First-principles data

compound	symmetry	method	shear modulus of elasticity [GPa]	elastic modulus [GPa]	transverse contraction ratio	density ρ [g/cc]	bulk modulus of elasticity [GPa]	universal anisotropy index A^U
tetragonal Ti10CoSb5	#97	r2SCAN	67.0	171	0.27	6.67	124	0.30